Computed values

With SG4, we obtain for SrCaSc2P2O2 [Pm, monoclinic] a polycrystalline shear wave velocity of 2.080 km/s and a Debye temperature derived from elastic moduli of 249.9 K.